We ran rev-vdW-DF2//r²SCAN+rVV10 on the etch step (*Si)Si(OH)3 + HCl(g) → *SiH + SiCl(OH)3(g) (HCl breaking the last Si-Si back bond) on Si(111) with a monolayer of H (one on each outermost Si atom) (simulation box with 1.15 nm² in-plane area) (remark: not checked against measurements) and found that its adsorption energy ΔE<sub>ads</sub> of the unreacted species (more negative = more strongly bound) is -0.37 eV, its E<sub>rxn</sub> (non-interacting products minus non-interacting reactants) is -0.64 eV, its reaction energy before product desorption (relative to isolated reactants) is -0.92 eV and its energy required to desorb the volatile reaction product is 0.28 eV.
When the etch step (*CH2)(*O)2SiF + HF(g) → (*CH2)(*O)SiF2 + *OH (HF breaking the Si-O back bond; CH2 in place of one of the site's O neighbours) on α-cristobalite SiO<sub>2</sub>(101) surface with 4.9 single silanols/nm² (simulation box with 1.63 nm² in-plane area) is calculated with HSE06-D3(BJ)//r²SCAN+rVV10 (remark: not checked against measurements), the adsorption energy ΔE<sub>ads</sub> of the unreacted species (more negative = more strongly bound) is -0.69 eV, the reaction energy ΔE<sub>r</sub> (product relative to isolated reactants) is 0.24 eV and the reaction energy ΔE at the best site identified (product minus isolated reactants) is -0.29 eV.